Within DFT (r2SCAN), a Si vacancy near the interface of SiO2 on relaxed Si0.25Ge0.75(001) (0.2 Å into the amorphous SiO2 from interface 1, at a site bonded to 2 O + 2 Si) (remark: one site in one model; a metastable level in HSE06; the defect moves or rebonds away from this site; includes a wider rearrangement of the stack; not converged with the cell's size; the same calculation in HSE06 missed its lab check) is found to have an ε(-1/-2) − E_VBM, Si0.25Ge0.75 of 0.36 eV.